Within r2SCAN+rVV10 with HSE06 band edges, F substituting for S (F_S) in ordered MgTe0.5S0.5 (P3m1) is found to have an ε(1+/0) − Ev of 1.98 eV, an Ec − ε(1+/0) of 0.42 eV, an ε(0/1-) − Ev of 2.05 eV and an Ec − ε(0/1-) of 0.35 eV. Within r2SCAN+rVV10 with HSE06 band edges, Pb substituting for Bi (Pb_Bi) in BiInTeS2 (P21/m) is found to have a ZPL position for electron capture by a center of charge 0 of 1.27 eV, a lattice reorganization energy λ (e⁻ capture, initial q = 0) of 0.16 eV, a photoluminescence peak energy for radiative recombination of a conduction-band electron with the defect in charge state 0 of 1.12 eV and a PL band width W(300 K) for electron capture by the 0 state of 0.21 eV.